When ZnInAsTe in R3m is calculated with HSE, the complexity factor of the holes in HSE06 is 1.5, the hole mass in HSE06, in the lightest direction is 0.47 mₑ, the hole mass in HSE06, in the heaviest direction is 0.49 mₑ, the least vertical distance from the holes' band to the next, near its edge, in HSE06 is 0.02 eV, the assured complexity factor of the holes in HSE06 is 1.5 and the assured density-of-states mass of the holes in HSE06 is 0.64 mₑ.

When GeP₂Se₆ in R3 is calculated with HSE, the complexity factor of the holes in HSE06 is 4.1, the hole mass in HSE06, in the lightest direction is 0.96 mₑ, the hole mass in HSE06, in the heaviest direction is 10.22 mₑ, the least vertical distance from the holes' band to the next, near its edge, in HSE06 is 0.07 eV, the assured complexity factor of the holes in HSE06 is 2.8 and the assured density-of-states mass of the holes in HSE06 is 2.03 mₑ.

When GaAl₃N₄ in Pmn2₁ is calculated with HSE, the complexity factor of the holes in HSE06 is 1.9, the hole mass in HSE06, in the lightest direction is 0.47 mₑ, the hole mass in HSE06, in the heaviest direction is 3.02 mₑ, the least vertical distance from the holes' band to the next, near its edge, in HSE06 is 0.05 eV, the assured complexity factor of the holes in HSE06 is 1.9 and the assured density-of-states mass of the holes in HSE06 is 1.63 mₑ.

We ran HSE on BaCaTi₂O₆ in Pmm2 and found that its complexity factor of the holes in HSE06 is 2.5, its hole mass in HSE06, in the lightest direction is 0.95 mₑ, its hole mass in HSE06, in the heaviest direction is 41.06 mₑ, its least vertical distance from the holes' band to the next, near its edge, in HSE06 is 0.23 eV, its assured complexity factor of the holes in HSE06 is 1.9 and its assured density-of-states mass of the holes in HSE06 is 1.99 mₑ.

When Tl2SnAs2Se6 in P-3 is calculated with HSE, the complexity factor of the holes in HSE06 is 9.2, the hole mass in HSE06, in the lightest direction is 0.66 mₑ, the hole mass in HSE06, in the heaviest direction is 0.99 mₑ, the least vertical distance from the holes' band to the next, near its edge, in HSE06 is 0.06 eV, the assured complexity factor of the holes in HSE06 is 9.2 and the assured density-of-states mass of the holes in HSE06 is 3.27 mₑ.

When Ba₄CaTi₅O₁₅ in P4/mmm is calculated with HSE, the complexity factor of the holes in HSE06 is 1.9, the hole mass in HSE06, in the lightest direction is 1.80 mₑ, the hole mass in HSE06, in the heaviest direction is 4.86 mₑ, the least vertical distance from the holes' band to the next, near its edge, in HSE06 is 0.01 eV, the assured complexity factor of the holes in HSE06 is 1.6 and the assured density-of-states mass of the holes in HSE06 is 2.91 mₑ.

We ran HSE on CdInAsS in R3m and found that its complexity factor of the holes in HSE06 is 1.6, its hole mass in HSE06, in the lightest direction is 0.18 mₑ, its hole mass in HSE06, in the heaviest direction is 2.87 mₑ, its least vertical distance from the holes' band to the next, near its edge, in HSE06 is 0.22 eV, its assured complexity factor of the holes in HSE06 is 1.6 and its assured density-of-states mass of the holes in HSE06 is 0.36 mₑ.

We ran HSE on chalcopyrite CuGaTe2 in I-42d and found that its complexity factor of the holes in HSE06 is 1.3, its hole mass in HSE06, in the lightest direction is 0.38 mₑ, its hole mass in HSE06, in the heaviest direction is 0.40 mₑ, its least vertical distance from the holes' band to the next, near its edge, in HSE06 is 0.02 eV, its assured complexity factor of the holes in HSE06 is 1.3 and its assured density-of-states mass of the holes in HSE06 is 0.48 mₑ.